{"formula": "trigonal Hf4Mg2CN", "sg": "P-3m1", "xc": "PBEsol", "elastic stiffness coefficient c33 [GPa]": 192.4, "elastic stiffness coefficient c44 [GPa]": 42.72, "Poisson's ratio from the Hill-averaged bulk and shear moduli": 0.252, "polycrystalline longitudinal elastic wave velocity vl [km s⁻¹]": 4.583, "aggregate shear-wave velocity VS [km s⁻¹]": 2.638, "Debye temperature from elastic wave velocities [K]": 336.5}